Computed values

Task: estimate the rVV10 result for an ultrathin sheet of LaFAt₂ (R3m, No. 160) (3 layers).
Answer: calculated E_g^dir 1.945 eV

Task: estimate the PBEsol result for a neutral Ar interstitial in RbGeF2Cl (P21/m) (40-atom cell, from the pure elements).
Answer: E_form 0.7 eV

Task: estimate the PBEsol result for the In₃Sb₂ (10-10) surface (P-3m1, No. 164) (17.0 Å film).
Answer: density of states within about 0.2 eV of the Fermi energy 0.305 states/eV per atom

Q: What does optB88-vdW give for neutral aluminum on the gallium site (Al_{Ga}) in ordered SrGa₀.₅Al₃.₅ (P-4m2, No. 115) (40-atom cell)?
A: The density of states within about 0.4 eV of the Fermi energy is 0.265 states/eV per atom.

Task: estimate the r²SCAN+rVV10 result for gamma-PdCl₂.
Answer: calculated E_g^dir 1.141 eV

Task: estimate the r2SCAN result for an indium substitutional on germanium (In_{Ge}) in PbGeP₂O₈ (C2/c, No. 15) (1 in 4).
Answer: a 16.68 Å, lattice parameter b 5.109 Å, c lattice constant 8.119 Å, mean distance between the dopant and its 6 nearest neighbours 2.110 Å and per-atom volume change ΔV/V_0 2.753 %

Task: estimate the BEEF-vdW result for a phosphorus substitutional on selenium (P_{Se}) (4-fold site) in LaMo₆Se₈ (R-3, No. 148) (1 in 16).
Answer: density of states within about 0.4 eV of the Fermi energy 0.385 states/eV per atom

Task: estimate the HSE06 result for ZrTi₂N₃ (P-3m1, No. 164).
Answer: density of states within about 0.4 eV of the Fermi energy 0.311 states/eV per atom